First-principles data

sulvanite Cu3NbTe4; r²SCAN+rVV10; volume: 25.8 Å³/atom
YBiO3 (R3c), Fe on the Y site (Fe_{Y}); r²SCAN with HSE06 band edges (remark: further charges may be stable); transition level above valence band (+2/0): 1.05 eV; transition level below conduction band (+2/0): 3.25 eV; transition level above valence band (0/-1): 2.96 eV; transition level below conduction band (0/-1): 1.34 eV; transition level above valence band (-1/-2): 3.52 eV; transition level below conduction band (-1/-2): 0.78 eV
alpha-As2Se3, Ni in an interstitial position (Ni_{i}); r²SCAN+rVV10 with HSE06 band edges (remark: further charges may be stable); unpaired electrons (charge +2): 2; unpaired electrons (charge +1): 1; unpaired electrons (charge 0): 0.00
ordered Ba0.5Ca0.5O2 (001) surface (P-1), a half layer of O termination above CaO2, from the bulk band edges; DFT-HSE06; ionization energy: 5.35 eV